Computed values

Compound & System & Theory & Remark & Distance from the H atom to its nearest neighbour, Hf (charge -5) [Å] & Displacement of the H atom from the lattice site (charge -5) [Å] \\
\hline
t-HfO2 & H_O defect & r2SCAN meta-GGA & this charge state isn't settled & 1.92 & 1.23 \\